Simulation summary

Calculations on the reaction Si-O + HCl → Si-Cl + H-O of one molecule with one Si-O bond in densified vitreous SiO2 (minimum over the sampled bonds of this type) with r2SCAN+rVV10 (remark: this method missed its lab check on reaction energies; the glass is a bond-switching model) yield a ΔE_rxn (vs. free molecule + empty glass, negative = favourable) of -0.31 eV.
With r2SCAN, we obtain for an O atom (bonded to 2 In and 2 Zn at 1.98 to 2.25 Å) in amorphous In-Ga-Zn-O (In:Ga:Zn = 2:1:3) (quenched structure 7, no defects) (remark: such values missed their lab check; a learned potential made the glass) a ¹⁷O NMR quadrupolar coupling parameter C_Q of 2.38 MHz and a η (EFG) of 0.88.
With r2SCAN+rVV10, we obtain for NO on hydroxylated β-Ga2O3(010) carrying 5.8 on-top and 5.8 bridging OH groups per square nanometre (intact molecule, surface coverage 0.73 nm^-2) (remark: not checked against measurements) an Ead (negative values indicate attraction to the surface) of -0.37 eV.
With HSE06, we obtain for substitutional boron on the silicon site complexed with substitutional titanium on the silicon site (B_Si–Ti_Si) in β-Si3N4 (charge-state-specific ground-state geometry) (remark: the pair may not be bound; the supercell may bias an open shell's anisotropy; not checked against measurements) a strain derivative of the defect formation energy, dE_f/dε, for biaxial tension in the (001) plane, q = -2, EF at the VBM of 5 meV/%, a rate of change of the formation energy with uniaxial-stress tensile strain along [100], q = -2, Fermi energy at the valence band edge, lowest value over orientations of -59 meV/% and a max. dE_f/dε over orientations (uniaxial stress ∥ [100], tensile ε > 0, q = -2, EF = E_VBM) of 43 meV/%.
With r2SCAN molecular dynamics, we obtain for a recoiling P atom in InP (F-43m) (bonded to 4 In, 144-atom cell at 0 K, kicked about 3° off [100], 52° from pointing at a bonded neighbour, on a line that passes 1.9 Å from the In atom 4.5 Å ahead, one trajectory after a recoil of 10.9 eV) a recoil atom displacement after 437.37 fs of 5.12 Å and a recoil atom displacement after 651.29 fs of 5.37 Å.
With PBEsol ΔSCF on r2SCAN+rVV10 geometries, we obtain for a surface Ti atom (bonded to 8 Si, and to Cl of the adsorbate; level with the adsorbate-free surface's top heavy atom; one of 2 alike) beside reacted SiMe2Cl2 (split into C2H6ClSi (on Si and Ti) and Cl (on Ti)) on pristine C54 TiSi2(001) (adsorbed at an areal density of 0.64/nm²) (remark: its lab check passed, but had no case like this; the thin slab distorts; the surface is metastable, as it has a lower form; other products may be lower) a Ti 2p3/2 chemical shift referenced to the substrate's own Ti 2p3/2 line of 0.58 eV.
With ωB97M-V/SMD//B3LYP-D4, we obtain for the second saddle point for aqueous scission of the Ti-O bond in Ti(OSiH3)2(OH)-OSiH3 by HCl (Ti silicate cluster model) (3 further explicit waters, etchant at 1 mol/L, its parts already together, a path on which the metal first binds the new group; at this point: Ti-O breaks) a WBI of the Ti–O bond to the leaving group of 0.03, a central Ti atomic charge (IAO) of 1.43 e and a partial charge on the leaving oxygen from intrinsic atomic orbital analysis of -0.89 e.
Calculations on surface reaction AlH(CH3)* → AlH* + CH3* over Al-terminated D0_23-ZrAl3(110) with r2SCAN+rVV10//rev-vdW-DF2 (remark: this method puts whole depositions too far uphill) yield an energy change of the surface reaction, each species adsorbed on its own of 0.42 eV.
With HSE06, we obtain for an As dangling bond (backed by two Ga and one As) with O in place of the As near the interface of Al2O3 on As-terminated GaAs(001) (1.2 Å into the GaAs from interface 2, the lower As-terminated (001) face of GaAs against Al2O3) (remark: one site in one model; this method missed its lab check) an a_iso (75As, atom with the most spin, q = -1) of 130.9 MHz.
Calculations on the band of the Al-C stretch of CH3 bonded to Al (one mode per cell) at the reacting site before the step AlMe2* → AlMe* + Me* (earlier: AlMe3 monomer dissociates at its bond to Me) on bare a-InGaZnO4 (simulation cell of 1.2 nm²) with PBEsol (remark: not checked against measurements; one small patch, and a learned potential made the glass; rough, from few k-points) yield an IR intensity per cell summed over both in-plane directions of 22 km/mol.
With HSE06, we obtain for substitutional magnesium on the boron site complexed with hydrogen at an interstitial site (Mg_B–H_i) in cubic BN (charge +1, spin 1/2, about Cs symmetry, nucleus: N with 3 B at 1.50 to 1.52 Å and 1 Mg at 1.83 Å, 2.99 Å from the atom with the most spin, mean of 2 alike) (remark: probably depends on the cell's size) a ¹⁴N principal hyperfine coupling constant (smallest in magnitude) of -1.35 MHz, a ¹⁴N principal hyperfine coupling constant (middle by magnitude) of -1.37 MHz, a largest-magnitude principal component of the nitrogen-14 hyperfine interaction of 7.92 MHz and a part of the ¹⁴N hyperfine constant a_iso due to core-electron spin polarization of -3.00 MHz.
Calculations on silver at an interstitial site (Ag_i) in zinc-blende ZnS with DD-RSH-CAM (remark: a lower state may be missing; less sure for a partly filled d or f shell; this method missed its lab check) yield a (-/+) charge transition level above the VBM of 3.85 eV and a (-/+) charge transition level below the CBM of 0.24 eV.
Calculations on Ru_Sc substitutional defect at the coincidence-site interface of Al3Sc(111) and Ta-terminated WC-structured TaN(0001) (areal solute density 1/0.87 nm⁻², commensurate 1:4 surface cells, θ = 0°, ε(TaN) = -1.6%, -1.6%) with r2SCAN (remark: not checked against measurements; an idealized interface, with no sites tried inside the TaN; the host has moments that may be an artifact; the conductor would break within itself first) yield a substitutional-solute segregation energy to the Al3Sc fracture surface from bulk Al3Sc (negative for favorable segregation) of -1.24 eV.
With r2SCAN-D4//ωB97X-D3(BJ), we obtain for the protolytic elimination of HCl from GeCl4 + HN(CH3)2 to form GeCl3N(CH3)2 in the gas phase a H(products) − H(reactants) at 298 K of 30.8 kJ mol⁻¹.
Calculations on HfS2 (P-3m1) with N on 5.56% of the S sites (1.7×10²¹ cm⁻³) (bulk layered crystal, periodic array of neutral dopants, at the undoped r2SCAN+rVV10 lattice, no spin-orbit coupling) with HSE06 on r2SCAN+rVV10 geometries (remark: this method missed its lab check) yield a hole optical effective mass of 0.898 m0 and an unscreened plasma frequency of 1.59 eV.
With RPBE//rev-vdW-DF2, we obtain for the SiHCl3* → SiHCl2* + Cl* step on Si-terminated t-WSi2(112) at a CH3 precoverage of 4.8 nm⁻² (A = 1.24 nm²) (remark: the barrier may be too high, as the path starts above the reactants' lowest state; the layer rearranges into a higher form than its reference, and a lower one may exist; the reactant is unbound in this method, so this means little) a transition-state energy relative to the adsorbed reactant of 2.62 eV.